{"compound": "reaction NiCp(NO)* → Ni(NO)* + (Cp)* on Ni/Si-terminated NiSi(111) precovered with 1.9 (Cp) per nm²", "system": "slab area 1.54 × 10⁻¹⁴ cm² per cell", "method": "harmonic transition-state theory on RPBE//rev-vdW-DF2", "remark": "the surface itself rearranges; only an estimate, as no saddle converged; may be too fast, as any rise to the separated fragments isn't counted", "200 °C forward rate constant, log10(k/s⁻¹)": -3.2, "300 °C forward rate constant, log10(k/s⁻¹)": -0.4, "400 °C forward rate constant, log10(k/s⁻¹)": 1.5, "decadic logarithm of the reactive sticking coefficient at 300 °C in the absence of blocking by the layer": -9.1}
{"compound": "diamond cubic Si", "system": "complex formed by substitutional Ge and substitutional S, charge +1, spin 1/2, about C3v symmetry, nucleus: Si with 4 Si at 2.35 to 2.36 Å, 5.76 Å from the atom with the most spin, mean of 3 alike", "method": "hybrid DFT (HSE06)", "remark": "the isotropic part lacks core polarization", "²⁹Si principal hyperfine coupling constant (smallest in magnitude) [MHz]": -26.4, "²⁹Si A-tensor principal component of second-largest magnitude [MHz]": -26.9, "largest-magnitude principal value of the ²⁹Si hyperfine tensor [MHz]": -31.5}
{"compound": "tetragonal SrTiO3(001) (clean, TiO2-terminated)", "system": "etch step CH2F2(g) → CH2F (on 1 O and 1 Ti) + F (on 1 Ti) (CH2F2 breaking its C-F bond), periodic surface cell, 1.21 nm² in area", "method": "r2SCAN+rVV10", "Bader charge on the reacting Ti atom in the transition state [e]": 2.35, "Bader charge on the reacting O atom in the transition state [e]": -1.25, "Bader charge on the reacting C atom in the transition state [e]": 0.89, "Bader charge on the reacting F atom in the transition state [e]": -0.66}
{"compound": "cubic Ni", "space_group": "Fm-3m, no. 225", "system": "sheared along [1-10] on (111), cell otherwise free to relax", "method": "DFT (r2SCAN)", "shear component of the Cauchy stress at an imposed shear strain of 1.4% [GPa]": 1.23, "shear component of the Cauchy stress at an imposed shear strain of 3.5% [GPa]": 2.94, "shear component of the Cauchy stress at an imposed shear strain of 7% [GPa]": 5.42, "shear component of the Cauchy stress at an imposed shear strain of 10.5% [GPa]": 7.05, "shear component of the Cauchy stress at an imposed shear strain of 12.2% [GPa]": 7.42, "shear component of the Cauchy stress at an imposed shear strain of 14% [GPa]": 7.46}
{"compound": "α-Al2O3", "system": "complex formed by Ge substituting for Al and the O vacancy, spin magnetic moments of 1 and 0 μB in charge states 0 and -1, respectively", "method": "HISS", "remark": "such values missed their lab check", "E_rel (q = 0, from the q = -1 geometry) [eV]": 1.36, "Huang–Rhys factor in charge state 0, starting from the geometry of charge state -1": 23, "effective vibrational energy ħΩ of the charge 0 state along the 0/-1 configuration coordinate [meV]": 49, "E_rel (q = -1, from the q = 0 geometry) [eV]": 1.39, "Huang–Rhys factor in charge state -1, starting from the geometry of charge state 0": 23, "effective vibrational energy ħΩ of the charge -1 state along the 0/-1 configuration coordinate [meV]": 52}
{"compound": "gaseous AuI2", "system": "name: gold diiodide", "method": "binary-encounter-Bethe (BEB) theory on G0W0 levels//ωB97X-D3(BJ)", "remark": "not checked against measurements", "electron-impact TICS at 10 eV [Å²]": 0.233, "electron-impact TICS at 12 eV [Å²]": 1.81, "electron-impact TICS at 15 eV [Å²]": 4.99, "electron-impact TICS at 20 eV [Å²]": 9.24, "electron-impact TICS at 30 eV [Å²]": 14.2, "electron-impact TICS at 50 eV [Å²]": 17.2}
{"compound": "otherwise H-covered 4H-SiC(11-20)", "system": "reaction H(g) + CH3* → CH4(g) (abstraction by a radical) at a surface Si atom, C-H at a neighbouring site, 1.07 nm² periodic surface cell", "method": "transition-state theory on r2SCAN+rVV10", "remark": "this method missed its lab check on barriers", "log10 of the rate in s⁻¹ per unoccupied site for gas-phase reactant at 1 Torr crossing the barrier at 1100 °C": 2.4, "log10 of the rate in s⁻¹ per unoccupied site for gas-phase reactant at 1 Torr crossing the barrier at 1350 °C": 2.9, "log10 of the rate in s⁻¹ per unoccupied site for gas-phase reactant at 1 Torr crossing the barrier at 1600 °C": 3.2}
{"compound": "clean (001) surface of monoclinic WO3", "system": "ordered monolayer of the phosphonic acid C6H2F5O3P (R-PO(OH)2 → RPO3H* + H*, R = pentafluorophenyl, H* on a surface anion), 1.84 molecules/nm², 1 per cell", "method": "BEEF-vdW on rev-vdW-DF2 geometries", "remark": "this kind of calculation missed its lab check; such changes were mostly too negative; protons moved, so the layer isn't quite the equation's product", "work function change upon coating (vacuum level shift, no band bending) [eV]": -0.76}
{"compound": "aqueous cleavage of the Si-O bond of Si-OH at a corner of the cage Si4O6, whose other corners bear H (a cluster model of SiO2) by OH⁻", "system": "3 additional explicit H₂O, etchant at 1 mol L⁻¹, associative reaction path", "method": "ωB97M-V/SMD//B3LYP-D4", "remark": "this method missed its lab check", "electronic energy of the exit-channel complex relative to the separated-reactant asymptote [kJ/mol]": -108.9}
{"compound": "cubic AlAs", "space_group": "F-43m, no. 216", "system": "As on Al's site at the Al core of the perfect 60° dislocation, Burgers vector 1/2⟨110⟩, line along ⟨110⟩, glide plane (111), core structure: glide set, with a 5/7 ring and a single period, one defect per 16.1 Å of line", "method": "HSE06 on r2SCAN geometries", "remark": "not checked against measurements", "thermodynamically stable defect charge state at the core, midgap Fermi level [e]": 0.00, "thermodynamically stable defect charge state in bulk, midgap Fermi level [e]": 1, "0/-2 charge-state transition energy at the dislocation core, referenced to the bulk valence band edge [eV]": 1.34, "(+2/+1) transition level above the bulk valence band maximum for the defect in bulk material [eV]": 0.69, "(+1/0) transition level above the bulk valence band maximum for the defect in bulk material [eV]": 1.13}
{"compound": "GaAl3P4", "space_group": "P-43m", "system": "vanadium (V, which isn't a vacancy) on Ga's site, an ordered alloy", "method": "DD-RSH-CAM", "remark": "this method missed its lab check", "highest stable defect charge state [e]": 0.00, "lowest thermodynamically stable charge state [e]": -1}
{"compound": "amorphous In-Ga-Zn oxide (In:Ga:Zn = 2:1:1)", "system": "O atom (bonded to 3 In and 1 Zn; 3.66 Å from the defect) at an O vacancy with one H 2.1 Å away (charge -1; as H on metal; the missing O was bonded to 2 In and 1 Ga; the metals nearest to the vacant site are Ga at 1.5 Å, In at 1.7 Å, In at 2.3 Å, Ga at 3.8 Å and In at 3.9 Å)", "method": "DFT (r2SCAN)", "remark": "not checked against measurements; a learned potential made the glass; metals trap two of the electrons, and in HSE06 such forms are almost never as stable as charge +1; without the cell's charged background, about 0.2 eV higher per unit of positive charge; with the core hole its sign may differ", "O 1s BE shift (initial state only) vs. mean O BE of the defect-free film [eV]": -0.10, "defect-induced initial-state shift in the O 1s binding energy of the same atom [eV]": -0.34}